DFT results

compound & symmetry & case & functional & remark & result \\
\hline
Rh4NiZnIn2 & P4/mmm, no. 123 & neutral indium vacancy (V_In) (site 1 of 2), 32-atom cell, from the pure elements & r²SCAN & - & defect formation energy 3.35 eV \\
Ge2BiTaO6 & P1, no. 1 & - & rev-vdW-DF2 & doubtful: the cells may differ in a second way, such as a distortion that only some of them made, so their differences needn't come from the stated change & lattice constant a 5.468 Å; lattice constant b 5.501 Å; lattice constant c 8.047 Å; density 6.291 g/cm³ \\
HPb2PF10 & P-1 & Ge substituting for Pb, 1 in 4 & DFT-LDA & doubtful: it includes the strain energy of another functional's geometry & substitution energy 1.13 eV \\
TaRu5Al4 & P4/mmm, no. 123 & ruthenium-site iridium (Ir_Ru) (next to 4 Al, 6 Ru and 4 Ta), 1 in 20 & GGA-PBEsol & - & density of states within about 0.4 eV of the Fermi level 0.548 states/eV per atom \\
HgB4O7 & Pmn21, no. 31 & mercury-site gallium (Ga_Hg), 1 in 4 & r²SCAN & - & lattice constant a 10.69 Å; lattice constant b 4.395 Å; lattice constant c 4.198 Å; change in volume per atom 0.296 % \\
V2Ru2Ga & Cmcm, no. 63 & - & WC & - & computed band gap 0.00 eV \\
In2AlP3 & Pm, no. 6 & neutral phosphorus self-interstitial (P_i), 24-atom cell & r2SCAN+D3(BJ)-ATM & doubtful: the moment doesn't fit the electron count, so bands are partly filled on this k-mesh & net spin moment of the cell 0.778 μB; largest spin moment on one atom 0.198 μB \\
Co3CuAl2 & P4mm, no. 99 & (110) face, 7.9 Å film & HSE & - & computed band gap 0.00 eV \\
RbSnBi & P63mc & Ga substituting for Sn, 1 in 8 & mBEEF & doubtful: it includes the strain energy of another functional's geometry & substitution energy 0.55 eV \\
Sr2SbBr & I41/amd & (110) surface, 9.2 Å film & GGA-PBEsol & - & surface energy 0.62 J/m2 \\
ordered Cd0.4Hg0.2Zn0.4Te & Cm, no. 8 & neutral cadmium vacancy (V_Cd) (site 2 of 2), 30-atom cell, from the pure elements & optB86b-vdW & doubtful: it includes the strain energy of another functional's geometry & defect formation energy 1.76 eV \\
CuSbS & Pnma & (010) surface, 7.9 Å film & HISS & - & work function 4.99 eV \\
CrTiSiN & R3m, no. 160 & (11-20) face, 8.7 Å film & GGA-PBEsol & - & net moment 0.06 μB/atom \\
ordered Ba0.5Sr0.5AlNbO5 & C2, no. 5 & - & HSE & - & density 4.760 g/cm³; mean distance to the nearest neighbour 1.912 Å; lattice constant a 6.968 Å; lattice constant b 9.213 Å; lattice constant c 7.477 Å; β of the conventional cell 114.8 ° \\
Ag3Cu2Al2 & R3m, no. 160 & - & GGA-PBEsol & - & volume 14.9 Å³/atom \\
Rb2LiIrH6 & P-3m1, no. 164 & - & HSE & - & computed band gap 4.70 eV \\
ordered KI0.75Cl0.25 & Pm-3m, no. 221 & - & PET-OMAD-S (machine-learned potential) & - & transverse speed of sound in a polycrystal 1.476 km/s; elastic Debye temperature 143.1 K \\
Zr3TiN4 & I4/mmm & (100) surface, 11.2 Å film & MGGAC & - & density of states within about 0.2 eV of the Fermi level 0.382 states/eV per atom \\
AgAl5 & P3m1 & neutral B interstitial, 48-atom cell & r²SCAN & - & largest shift of a host atom 0.133 Å \\
FePb & P6/mmm, no. 191 & - & WC & - & density of states within about 0.4 eV of the Fermi level 0.831 states/eV per atom; spin polarisation near the Fermi level -26.10 %; largest spin moment on one atom 2.240 μB \\
Hf2NiCu3Al2 & P3m1, no. 156 & (11-20) face, 10.4 Å film & GGA-PBEsol & - & density of states within about 0.2 eV of the Fermi level 0.591 states/eV per atom \\
BaPt4Ge12 & Im-3 & Al substituting for Pt, 1 in 8 & DFT-LDA & doubtful: it includes the strain energy of another functional's geometry & substitution energy 1.52 eV \\
α-Na2Cr2O7 & - & - & PBE0 & - & computed widest gap near the Fermi level 4.993 eV; computed gap between filled and empty levels 4.993 eV \\
MnCo2Ge & Fm-3m & - & r²SCAN & doubtful: the average over energy may be far from the value at the Fermi level itself, and can even change the other way & spin polarisation near the Fermi level 56.76 % \\
CaAg2SnS4 & I-42m, no. 121 & - & GGA-PBEsol & - & elastic constant C33 48.72 GPa; elastic constant C44 14.04 GPa; Poisson's ratio (Hill average) 0.420 \\
Chevrel-phase Mo3S4 & - & molybdenum-site niobium (Nb_Mo), 1 in 12 & r²SCAN & - & computed gap between filled and empty levels 0.000 eV \\
Cu2HfSe3 & P21/m, no. 11 & two-dimensional crystal, 2 layers & r2SCAN+D3(BJ) & - & ionization energy 4.95 eV \\
AgIn5Se8 & P-42m & - & PET-OMAD-S+D3(BJ) (machine-learned potential) & - & shear modulus (Hill average) 14.55 GPa; Young's modulus (Hill average) 38.74 GPa; elastic constant C11 49.12 GPa; elastic constant C12 35.06 GPa; elastic constant C13 29.75 GPa; elastic constant C33 57.74 GPa \\
Fe6GaGe & P4/mmm, no. 123 & - & r²SCAN & - & lattice constant a 3.648 Å; lattice constant c 7.293 Å \\
ScGeSe & P4/nmm, no. 129 & - & HISS & - & bulk modulus 89 GPa \\
BaO3 & Aea2, no. 41 & oxygen-site phosphorus (P_O) (5-fold site), 4.17% P & TASK & - & computed widest gap near the Fermi level 1.436 eV; computed gap between filled and empty levels 1.436 eV \\
Mn4CrSe8 & R-3m, no. 166 & - & GGA-PBEsol & - & density of states within about 0.4 eV of the Fermi level 0.564 states/eV per atom; spin polarisation near the Fermi level -17.71 %; largest spin moment on one atom 3.889 μB \\